Calculated properties

Al3Pd2 [I4/mmm] was studied in r2SCAN, where its volume equals 14.5 Å³ per atom.
Within r2SCAN, NbBaF7 [P2_1/m] is found to have an elastic constant (C46) of -7.3 GPa.
TaMn2Na3Se6 [C2/m] was studied in r2SCAN shifted to the HSE06 gap, where its refractive index at long wavelengths equals 3.00, its electronic permittivity equals 9.02, its refractive index at 589 nm equals 2.78, its birefringence at long wavelengths equals 0.565, its birefringence at 589 nm equals 0.307 and its onset of direct absorption at 1 per μm equals 1.21 eV.
GaPtHfMg [F-43m] was studied in r2SCAN, where its states at Fermi level with spin-orbit coupling equals 0.35 per eV per atom.
C7H7NO3 [P-1] was studied in HSE06, where its calculated band gap equals 3.42 eV.
UKBS4 [P2_1/m] was studied in r2SCAN, where its quadrupole coupling size (B) equals 0.262 MHz and its highest NQR line (B) equals 0.136 MHz.
YCoNi [P-6m2] was studied in r2SCAN, where its states at the Fermi level equals 0.24 per eV per atom.
Within r2SCAN, IrNi2Sr2 [Immm] is found to have a states at Fermi level with spin-orbit coupling of 0.58 per eV per atom.
Within r2SCAN+rVV10, AuPtBa2N [P4/mmm] is found to have a volume of 24.9 Å³ per atom.
Within r2SCAN, AlGaLi2S4 [I-4] is found to have a nearest neighbours (Al–S) of 2.26 Å, a nearest neighbours (Ga–S) of 2.28 Å and a nearest neighbours (Li–S) of 2.43 Å.
Within r2SCAN, Sr3C3H2 [Cmcm] is found to have a nearest neighbours (C–C) of 1.33 Å and a nearest neighbours (Sr–H) of 2.55 Å.
Co5ZrSc4 [P4/mmm] was studied in r2SCAN, where its mean Bader basin volume (Sc) equals 10.8 Å³, its mean Bader basin volume (Zr) equals 13.9 Å³ and its mean Bader basin volume (Co) equals 20.0 Å³.
Within r2SCAN, TiPd3Pt4 [I4/mmm] is found to have an absorption of a small sphere in water (400 to 700 nm) of 11 μm²/μm³ and an absorption of a small sphere in water (700 to 1350 nm) of 2.4 μm²/μm³.
Zn2PtMg [Pmmn] was studied in r2SCAN, where its calculated band gap with spin-orbit coupling equals 0.00 eV.
BiSnZnSb [R3m] was studied in r2SCAN+rVV10, where its shear modulus equals 18.6 GPa, its Young's modulus equals 49.1 GPa, its Poisson ratio equals 0.32, its density equals 6.58 g/cm³, its hydrostatic bulk modulus equals 44.4 GPa and its universal anisotropy index equals 0.59.
Within r2SCAN, AlLa2NaS5 [Cmc2_1] is found to have a distance to the next valence band of 0.19 eV.
Ti8C3N [P6_3mc] was studied in r2SCAN, where its width of hyperbolic range equals 0.00 eV and its mean interband ε2 from 800 to 2500 nm equals 38.
Sc4SiSe3 [P2/c] was studied in r2SCAN (remark: metallic, and in good metals electrons carry most of the heat), where its bulk over shear modulus equals 1.53, its longitudinal sound speed equals 5.86 km/s, its transverse sound speed equals 3.46 km/s, its mean sound speed equals 3.83 km/s, its Debye temperature equals 417 K and its minimum lattice thermal conductivity equals 0.95 W/(m K).
Within r2SCAN, Sn2NiY6 [P-62m] is found to have a magnetisation of 0.17 T and a spin polarisation at Fermi level of 57 %.
Within r2SCAN, Ni16Ta6Ge7 [Fm-3m] (remark: metallic, and in good metals electrons carry most of the heat) is found to have a bulk over shear modulus of 2.21, a longitudinal sound speed of 5.62 km/s, a transverse sound speed of 2.99 km/s, a mean sound speed of 3.34 km/s, a Debye temperature of 428 K and a minimum lattice thermal conductivity of 1.2 W/(m K).
Within r2SCAN, RuNa2O3 [C2/c] is found to have a formation energy of -1.53 eV per atom.
Within r2SCAN, Al2Ag9Sr3 [Immm] is found to have a formation energy of -0.19 eV per atom.
FeRhPd [I4mm] was studied in r2SCAN, where its quadrupole coupling size (Pd) equals 7.05 MHz and its highest NQR line (Pd) equals 2.12 MHz.
Ga7ZnCa2 [P-4m2] was studied in r2SCAN, where its permittivity at 633 nm (ε1) equals 10 and its permittivity at 633 nm (ε2) equals 33.
C8H10FeN4O6S2 [P-1] was studied in HSE06, where its calculated band gap equals 3.33 eV.
CuP15 [P-1] was studied in r2SCAN+rVV10 shifted to the HSE06 gap, where its calculated onset above band gap equals 0.11 eV, its onset of direct absorption at 10 per μm equals 2.12 eV, its direct absorption at 589 nm equals 9.3 per μm and its efficiency of an ideal solar cell 0.5 μm thick by direct absorption equals 23.2 %.
Within HSE06, RuLi3Cl8 [C222] is found to have a calculated band gap of 0.90 eV.
Within r2SCAN, SrLa2Ga6 [P6/mmm] (remark: metallic, and in good metals electrons carry most of the heat) is found to have an electronic thermal conductivity by Wiedemann Franz at 300 K of 8.4 W/(m K), a bulk over shear modulus of 1.27, a longitudinal sound speed of 4.71 km/s, a transverse sound speed of 2.92 km/s, a mean sound speed of 3.22 km/s, a Debye temperature of 330 K and a minimum lattice thermal conductivity of 0.70 W/(m K).
Ga2AgPdSc4 [R-3m] was studied in r2SCAN, where its reflectance (450 nm) equals 38 %, its reflectance (550 nm) equals 42 %, its reflectance (633 nm) equals 42 % and its reflectance (650 nm) equals 42 %.
Within r2SCAN, Zn15Mg2Ba2 [R-3m] is found to have a mean interband ε2 from 800 to 2500 nm of 65.
Within r2SCAN, MgGa2Bi [P4/mmm] is found to have an interband ε2 (3 eV) of 13 and an interband ε2 (5 eV) of 3.2.
Within r2SCAN, RhNiLa3 [C2/m] is found to have a reflectance (450 nm) of 48 %, a reflectance (550 nm) of 54 %, a reflectance (633 nm) of 56 % and a reflectance (650 nm) of 56 %.